Calculated properties

Within PBEsol on HSE06 geometries, Mn on Ga's site next to S on N's site in wurtzite GaN in P63mc (charge 0, spin 5/2, about Cs symmetry, nucleus: S with 3 Ga at 2.23 to 2.25 Å and 1 Mn at 2.33 Å, part of the defect, 2.33 Å from the atom with the most spin) (remark: the isotropic part lacks core polarization) is found to have an isotropic ³³S hyperfine coupling a of 6.83 MHz and an axial ³³S hyperfine coupling b (A∥ = a + 2b) of 0.91 MHz.

Within PBEsol on HSE06 geometries, a nearest-neighbor S_O–S_O pair in baddeleyite-type HfO2 (charge -1, spin 1/2, on the O site with 3 Hf at a mean 2.08 Å and the O site with 3 Hf at a mean 2.08 Å, about C1 symmetry, nucleus: S with 4 Hf at 2.43 to 2.89 Å and 4 O at 2.65 to 2.74 Å, part of the defect, 2.45 Å from the atom with the most spin) (remark: the isotropic part lacks core polarization) is found to have an isotropic ³³S hyperfine coupling a of -1.19 MHz and an axial ³³S hyperfine coupling b (A∥ = a + 2b) of 0.18 MHz.

Within r2SCAN on HSE06 geometries, a nearest-neighbor S_O–N_O pair in wurtzite ZnO in P6_3mc, no. 186 (charge +2, spin 1/2, about C1 symmetry, nucleus: S with 1 N at 1.67 Å and 3 Zn at 2.33 to 2.38 Å, part of the defect, 1.67 Å from the atom with the most spin) (remark: the isotropic part lacks core polarization) is found to have an isotropic ³³S hyperfine coupling a of 22.5 MHz and an axial ³³S hyperfine coupling b (A∥ = a + 2b) of 33.1 MHz.

Within PBEsol on HSE06 geometries, S on C's site next to interstitial O in 4H-SiC in P63mc (4H polytype, charge +1, spin 1/2, on the quasi-cubic site of C, about C1 symmetry, nucleus: S with 4 Si at 2.17 to 2.30 Å, part of the defect, 5.59 Å from the atom with the most spin) (remark: this charge is never the stable one; the isotropic part lacks core polarization) is found to have an isotropic ³³S hyperfine coupling a of 0.65 MHz and an axial ³³S hyperfine coupling b (A∥ = a + 2b) of 0.18 MHz.